Simulation summary

GGA-PBEsol gives the Zr-Mn-Pt compound ZrMnPt2 [P4/mmm] an atomic volume of 15.5 Å³ per atom.